DFT results

According to DD-r2SCAN, the Mg-N pair (Mg_Al–N_O) in theta-Al2O3 (in its lowest form at each charge) (remark: the pair may not be bound; the supercell may bias an open shell's anisotropy; not checked against measurements) has a minimum eigenvalue of the elastic dipole tensor P(q = -1), electron chemical potential at the VBM (positive for a defect that expands the host) of 7.2 eV, a median eigenvalue of P_ij for q = -1 and E_F = E_v (positive = lattice expansion) of 10.0 eV and a largest eigenvalue of the defect force-dipole tensor at charge -1, with the Fermi level at the valence band edge (positive when the defect expands the lattice) of 13.8 eV.
At the r²SCAN level, the Ca-vacancy pair (Ca_Ga–V_Ga) in β-Ga2O3 (in its lowest form at each charge) (remark: the supercell may bias an open shell's anisotropy; not checked against measurements) shows a minimum eigenvalue of the elastic dipole tensor P(q = -1), electron chemical potential at the VBM (positive for a defect that expands the host) of 1.0 eV, a median eigenvalue of P_ij for q = -1 and E_F = E_v (positive = lattice expansion) of 14.8 eV and a largest eigenvalue of the defect force-dipole tensor at charge -1, with the Fermi level at the valence band edge (positive when the defect expands the lattice) of 18.3 eV.